When a (11-20)-oriented trigonal Si3Ge2Sn surface in P3m1 (H-terminated 8.1 Å slab) is calculated with PBEsol, the γ (relative to bulk and molecular H2) is 0.207 J m⁻².

When orthorhombic Li4GeS2O2 in Cmcm is calculated with LDA, the volume per atom is 14 Å³/atom.

When a (110)-oriented cubic TiC surface (t_film = 15.3 Å) is calculated with vdW-DF (remark: doubtful: it includes the strain energy of another functional's geometry), the surface energy per unit area is 3.6 J m⁻². When TiC (Fm-3m) is measured, the mean surface energy is 1.19 J/m² (face).

When an ultrathin sheet of Mo2HfS6 is calculated with r2SCAN, the work function is 5.7 eV.

When C substituting for B in AlB2-type VB2 in P6/mmm (1 in 16) is calculated with LDA, the N(E) within ~0.4 eV of EF is 0.428 states/eV per atom.

When a (11-20)-oriented CuPt-type GaInP2 surface (t_film = 4.1 Å) is calculated with PET-OMAD-S+D3(BJ) (machine-learned potential), the surface energy per unit area is 0.9 J m⁻².

We ran SevenNet-l3i5 (machine-learned potential) on orthorhombic Al2InN3 in Cmc21 and found that its volume per atom is 12 Å³/atom.

We ran PBE on a (11-20)-oriented hexagonal VNbN2 surface in P-6m2 (t_film = 8.6 Å) and found that its work function is 4.0 eV.